DFT results

compound & case & method & remark & result \\
\hline
N(Si)2 dangling-bond defect near the interfaces of Si$_{3}$N$_{4}$ with the polar faces of GaN & 4.8 Å into the amorphous Si3N4 from interface 2, the N face, (000-1), of GaN against Si3N4, total charge 0, reaction: N• + H2 → N-H + H & RPBE & one path at one site in one model; not checked against measurements & forward barrier height 0.02 eV; backward barrier 0.33 eV; total-energy change from initial to final state -0.31 eV \\
a regular Si-Si bond near the interface of nitrided SiO2 on Si(001) & 1.2 Å into the Si from interface 1, total charge 0, reaction: Si-Si + HCl → Si-Cl + H-Si & r2SCAN meta-GGA & one path at one site in one model; a route with other bond changes is lower; more than one step, with one saddle converged; not checked against measurements & forward barrier height 1.61 eV; backward barrier 1.61 eV \\